bcc Mo(110)/Mo(110) interface with 12.5 × 10¹⁴ Si atoms/cm² between the two sides, listed from the bottom up, close-packed rows parallel by r²SCAN (remark: an idealized interface; a lower structure may exist) → Bader net charge per nm² of interface, Si -6.1 e/nm²